Computed values

According to Stillinger-Weber (force field), Cd3SSeTe in Cm has a bulk modulus B$_{0}$ of 51 GPa.